Calculated properties

[HSE06 with spin-orbit coupling] K2 Ni1 P2 (Cmcm): n-side electron DOS mass = 4.46 m₀, calculated minimum direct gap minus fundamental gap = 0.01 eV
[HSE06 with spin-orbit coupling] Ag3 Bi1 Mg2 O6 (R3̄c): n-side electron DOS mass = 0.50 m₀, calculated minimum direct gap minus fundamental gap = 0.00 eV
[HSE06 with spin-orbit coupling] Cu1 O1 Rb1 (I4/mmm): n-side electron DOS mass = 0.72 m₀, calculated minimum direct gap minus fundamental gap = 0.00 eV